First-principles data

- initially clean buckled-dimer Si(100)-p(2×2) with 13.5 F atoms added per nm², one impact of a neutral 25 eV Ar atom, incident along the normal, on a line that passes 1.99 Å from F 0.9 Å above the top and 1.23 Å from F 0.2 Å below the top, slab at 0 K, depths below the host's highest atom, negative above it: r2SCAN molecular dynamics (remark: one trajectory, not a mean) ΔPE at 32.7 fs 4.46 eV, ΔPE at 40.5 fs 6.20 eV, ΔPE at 89.6 fs 15.95 eV, ΔPE at 161.6 fs 14.25 eV, ΔPE at 215.6 fs 12.71 eV, ΔPE at 269.6 fs 12.76 eV
- pristine W(110), one impact of a neutral 15 eV Ar atom, incident along the normal, on a line that passes 0.87 Å from W at the top and 0.84 Å from W 2.1 Å below the top, slab at 0 K, depths below the host's highest atom, negative above it: r2SCAN molecular dynamics (remark: one trajectory, not a mean) ΔPE at 47.9 fs 4.85 eV, ΔPE at 59.5 fs 3.67 eV, ΔPE at 80 fs 3.88 eV, ΔPE at 89.8 fs 3.53 eV, ΔPE at 99.5 fs 3.40 eV, ΔPE at 118.8 fs 4.01 eV
- pristine Pt(111), one impact of a neutral 4 eV Xe atom, incident at 45° from the normal, on a line that passes 0.88 Å from Pt at the top and 1.29 Å from Pt at the top, slab at 0 K, depths below the host's highest atom, negative above it: r2SCAN molecular dynamics (remark: one trajectory, not a mean) ΔPE at 149.2 fs 1.90 eV, ΔPE at 179.2 fs 1.28 eV, ΔPE at 215.2 fs 1.23 eV, ΔPE at 251.2 fs 1.15 eV, ΔPE at 323.2 fs 0.84 eV, ΔPE at 359.2 fs 0.64 eV